DFT results

orthorhombic HgO₆Pt₃ (space group Cmmm, orthorhombic); PBEsol (remark: doubtful: the gap is so narrow that the bands may be inverted); conduction-band effective mass 2.92 m₀
LiGaSSe (space group I212121); r2SCAN+SOC; conduction-band effective mass 0.32 m₀
trigonal CsF₆InZn (space group P312, trigonal); r2SCAN; conduction-band effective mass 0.61 m₀
MgBePb2As4 (space group I-4); HSE12s; conduction-band effective mass 0.05 m₀
tetragonal AlCl₂F₂K (space group P4/mmm, tetragonal); HSE03; conduction-band effective mass 0.42 m₀
rhombohedral O₆PbSr₂Zr (space group R3, rhombohedral); WC; conduction-band effective mass 0.50 m₀
tetragonal BiInO₂S (space group P4mm, tetragonal); r2SCAN; conduction-band effective mass 0.34 m₀
trigonal InMo₂O₈Sc (space group P3̄m1, trigonal); r2SCAN (remark: doubtful); conduction-band effective mass 1.40 m₀
orthorhombic CaCd₂O₄Zn (space group Imma, orthorhombic); r2SCAN+rVV10; conduction-band effective mass 0.21 m₀
trigonal Cl₆InPbSc (space group P312, trigonal); OFR2; conduction-band effective mass 3.25 m₀
Ba4Mg2Sb3As (space group Cm); mBEEF; conduction-band effective mass 0.41 m₀
orthorhombic Al₄As₄BSb (space group Imm2, orthorhombic); r2SCAN; conduction-band effective mass 0.24 m₀
rhombohedral GeO₆Sc₂Zn (space group R3̄, rhombohedral); LDA; conduction-band effective mass 0.67 m₀
cubic IrMgTiTl (space group F4̄3m, cubic); LDA; conduction-band effective mass 2.08 m₀
hexagonal CdCsP (space group P6̄m2, hexagonal); PBEsol (remark: doubtful: the gap is so narrow that the bands may be inverted); conduction-band effective mass 0.05 m₀
tetragonal Al₂InN₅Sc₂ (space group I4mm, tetragonal); r2SCAN; conduction-band effective mass 0.33 m₀
triclinic Al₂Cu₂SSeTe₂ (space group P1, triclinic); HISS; conduction-band effective mass 0.26 m₀
orthorhombic Au₂KRbSSe (space group Amm2, orthorhombic); r2SCAN+SOC; conduction-band effective mass 0.46 m₀
monoclinic HfS₆Se₂TiZr₂ (space group Cm, monoclinic); rVV10 (remark: doubtful); conduction-band effective mass 0.85 m₀
tetragonal LiNa₂S₄Sb (space group P4̄2m, tetragonal); optB86b-vdW; conduction-band effective mass 0.75 m₀
rhombohedral Be₂Cd₂S₃Se (space group R3m, rhombohedral); PBEsol; conduction-band effective mass 0.21 m₀
MgCd4Te5 (space group I-4m2); MGGAC; conduction-band effective mass 0.17 m₀
monoclinic Cd₃ClI₂Sb (space group Pm, monoclinic); PBEsol; conduction-band effective mass 0.14 m₀
cubic AuCl₃Cs₄ (space group Pm3̄m, cubic); N12-SX; conduction-band effective mass 0.67 m₀